First-principles data

When Sc in place of one Co atom 0.1 Å below the Co/Si-terminated CoSi(100) surface (Sc relaxes off the site) is calculated with BEEF-vdW on rescaled rev-vdW-DF2 geometries (remark: the same calculation in rev-vdW-DF2 missed its lab check on pure metals), the segregation energy ΔE$_{seg}$ referenced to a like site 4.3 Å beneath the surface (negative values favour this site) is -2.41 eV.

We ran PBEsol on r2SCAN geometries on Ta on Pt's site at the top of the slip by 1/6[11-2] on (111) in Pt [Fm-3m] (remark: not checked against measurements) and found that its segregation energy at the site closest to the fault plane (negative = bound) is -0.066 eV and its ΔE$_{seg}$ (most favorable site near the fault, negative = segregation favored) is -0.092 eV.